First-principles data

Ti in P63/mmc, (11-27) surface, unreconstructed, vicinal to (0001) / r2SCAN+rVV10 on rescaled PBEsol geometries (remark: not checked against measurements) / WF 3.65 eV [measured: Ti (hcp, P63/mmc): work function = 4.33 eV]
Cu (copper) in Fm3̄m, cubic, brittle cleavage along a (100) sheet of In solutes occupying Cu lattice sites, 3.92 In per nm² or 1 per 4 primitive cells of the plane, neutral cell, cut between atomic planes 1.79 Å apart, with In on the relaxed surface after cleaving / r²SCAN / WF (of the face with In) 4.43 eV
Co (cobalt metal) in Fm3̄m, cubic, (5 1̄ 1) free surface, unreconstructed, vicinal to (100) / RPBE on rescaled PBEsol geometries (remark: not checked against measurements) / WF 4.24 eV
MoP (molybdenum monophosphide) in P6̄m2, hexagonal, (112̄0) slab, WC-type structure, 16.2 Å slab, relaxed in the 1×1 cell, cut between atomic planes 1.62 Å apart, with Mo and P outermost on both sides / r²SCAN (remark: r2SCAN probably overstates the clean faces' magnetism; may depend on the slab's thickness) / WF 4.48 eV
TiN (titanium mononitride) in Fm3̄m, cubic, brittle cleavage along a (100) sheet of Zr solutes occupying Ti lattice sites, 2.79 Zr per nm² or 1 per 4 primitive cells of the plane, neutral cell, cut between atomic planes 2.12 Å apart, with Ti and N outermost on both sides, with Zr on the relaxed surface after cleaving / r²SCAN / WF (of the face with Zr) 2.45 eV
Ge (germanium) in Fd3̄m, cubic, (1 0 0) slab, 19.9 Å slab, cut between atomic planes 1.42 Å apart, reconstructed in a cell of 8.03 × 8.03 Å / r²SCAN / WF 4.70 eV [measured: Ge (diamond, Fd-3m): work function = 5 eV]
Pt(111) surface at 1/4 monolayer nitrogen coverage / PBEsol (remark: the added element's arrangement is assumed) / WF 5.87 eV
Mo (molybdenum) in Im3̄m, cubic, brittle cleavage along a (100) sheet of Cd solutes occupying Mo lattice sites, 2.52 Cd per nm² or 1 per 4 primitive cells of the plane, neutral cell, cut between atomic planes 1.58 Å apart, with Cd on the relaxed surface after cleaving / r²SCAN (remark: r2SCAN probably overstates the clean faces' magnetism) / WF (of the face with Cd) 3.90 eV